Formula  Symmetry  Method  Remark  Enthalpy of formation [eV per atom]
ordered W$_{0.5}$Mo$_{1.5}$IrPt  #25  rSCAN  doubtful: it includes the strain energy of another functional's geometry  -0.33
CaGeSi  R3m  PET-OMAD-S (machine-learned potential)  -  -0.47
Al$_3$As$_2$Sb  #8  DFT-r2SCAN  -  -0.48
ordered NbS$_{0.5}$Se$_{1.5}$  #156  DFT-r2SCAN  doubtful: it includes the strain energy of another functional's geometry  -1.03
GeSb$_2$Se$_2$Te$_2$  #44  DFT-PBE  doubtful: it includes the strain energy of another functional's geometry  -0.08
CaSnPbCl$_6$  #149  PET-OMat-S (machine-learned potential)  -  -1.69
ScPb$_2$BiO$_6$  #38  TPSS  -  -1.66
zinc-blende SnC  F-43m  PET-MAD-S 1.6 (machine-learned potential)  doubtful: it includes the strain energy of another functional's geometry  0.73
PdAgSn$_8$  #21  revPBE  -  -0.05
BiIn$_2$SbTe$_6$  #160  PBE+D3(BJ)  -  -0.21
In$_2$GaAl$_3$N$_6$  #8  PET-MAD-S 1.6 (machine-learned potential)  -  -0.93
K$_2$MnFeF$_6$  #11  PBE+U  -  -2.92